barium lanthanum zinc sulfide (BaLa₂ZnS₅) in I4/mcm, No. 140, neutral S vacancy defect, S-rich growth conditions, 4c site at fractional coordinates (0, 0, 0) by r²SCAN → E_f 3.54 eV
luzonite Ga₀.₇₅Al₀.₂₅As, neutral Al vacancy defect, Al-rich by r²SCAN → E_f 4.26 eV
TbCd₂ intermetallic in P6/mmm, No. 191, neutral Tb vacancy defect, Tb-rich by r²SCAN → E_f 2.15 eV
Cd₂SSe₂Zn in Cmc2₁, No. 36, neutral S vacancy defect, S-rich by r2SCAN+rVV10 → E_f 3.19 eV
iron aluminum germanide (Fe₃Al₂Ge) in P6₃/mmc, No. 194, neutral Ge vacancy defect, Ge-rich by r²SCAN → E_f 1.29 eV
gadolinium yttrium oxide (Gd₃YO₆) in R3̄, No. 148, neutral O vacancy defect, 18f (0.03, 0.22, 0.4), under oxygen-rich growth conditions by r²SCAN → E_f 6.81 eV
Sb4Se3S3 in P21/m, neutral Se vacancy, site 2e at 0.44 0.25 0.37, Se-rich by r2SCAN+rVV10 → E_f 1.77 eV
M-type O₄TaY, neutral Ta vacancy defect, Ta-rich by r²SCAN → E_f 14.49 eV
Bi₂Ge₃Te₆ in R3m, No. 160, neutral Ge vacancy defect, Wyckoff 3a, (x, y, z) = (0, 0, 0.73), Ge-rich chemical potentials by r2SCAN+rVV10 → E_f -0.16 eV
chalcopyrite GaAs₀.₅P₀.₅, neutral As vacancy defect, As-rich by r²SCAN → E_f 3.97 eV
3R beta-CCuNS, neutral C vacancy defect, C-rich by r²SCAN → E_f 1.86 eV
N₆Zn in P2₁/c, No. 14, neutral N vacancy defect, in the nitrogen-rich limit, 4e position at fractional coordinates 0.2, 0.74, 0.64 by r2SCAN+rVV10 → E_f 0.27 eV
calcium cobalt ruthenium boride (Ca₂CoRu₃B₄) in P4̄m2, No. 115, neutral Ru vacancy defect, Ru-rich growth conditions, 1c site at fractional coordinates (0.5, 0.5, 0.5) by r²SCAN → E_f 2.49 eV
La₂NiBi intermetallic in Pnma, No. 62, neutral Bi vacancy defect, Bi-rich by r2SCAN+rVV10 → E_f 3.67 eV
tetragonal spinel CuO₄Rh₂, neutral O vacancy defect, O-rich by r²SCAN → E_f 2.91 eV
C₃₄H₁₈O₂₀Sr₅ in P1̄, No. 2, neutral H vacancy defect, under H-rich conditions, 2i site with fractional coordinates 0.37, 0.64, 0.36 by r2SCAN+rVV10 → E_f 1.83 eV
titanium manganese germanide (TiMnGe) in P6̄2m, No. 189, neutral Ti vacancy defect, Ti-rich by r²SCAN → E_f 3.28 eV
hafnium copper phosphide (HfCu₂P₂) in P3̄m1, No. 164, neutral P vacancy defect, P-rich by r²SCAN → E_f 2.63 eV
hafnium vanadium germanide (HfVGe) in P4/nmm, No. 129, neutral Ge vacancy defect, Ge-rich by r²SCAN → E_f 4.26 eV
manganese rhodium phosphide (MnRhP) in P6̄2m, No. 189, neutral P vacancy defect, Wyckoff 1a, (x, y, z) = (0, 0, 0), P-rich chemical potentials by r²SCAN → E_f 1.96 eV
Zr₂MnPd intermetallic in P4/mmm, No. 123, neutral Zr vacancy defect, Zr-rich by r²SCAN → E_f 2.12 eV
orthorhombic S₂Si, neutral Si vacancy defect, Si-rich by r2SCAN+rVV10 → E_f 5.02 eV
6H-Ba₃O₉Sb₂Zn, neutral Zn vacancy defect, Zn-rich by r²SCAN → E_f 6.83 eV
FeCo₃Al₄ intermetallic in P4/mmm, No. 123, neutral Al vacancy defect, Wyckoff site 2h, x = 0.5, y = 0.5, z = 0.14, aluminum-rich growth by r²SCAN (remark: ends as Co on Al's site beside a vacancy of Co) → E_f 2.87 eV